Calculated properties

Q: What does r²SCAN+rVV10 give for AgCuCdSnSe4 (114) (I-4)?
A: The surface energy γ is 0.57 J m-2.

Q: What does r2SCAN give for NbCoRu (103) (I4mm)?
A: The surface energy γ is 2.45 J m-2.